Simulation summary

| Compound | Case | Theory | Remark | Core-level Hf 4f7/2 binding-energy shift (relative to the substrate's own line) [eV] |
|---|---|---|---|---|
| non-crystalline HfO$_2$ carrying 6.7 OH per nm² of surface | surface Hf atom (bonded to 6 O, and to N of the adsorbate; 3.8 Å below the adsorbate-free surface's top heavy atom) beside intact adsorbed benzotriazole, adsorbed at an areal density of 0.84/nm² | HSE06 ΔSCF on r²SCAN+rVV10 geometries | its lab check passed, but had no case like this; one small patch, and a learned potential made the glass; less sure for a transition metal in a compound | -0.25 |